orthorhombic MnIr₂ [Cmmm, #65], +1.2% uniaxial deformation along [010]; PBEsol (remark: without LO-TO splitting); top optical phonon 241 cm-1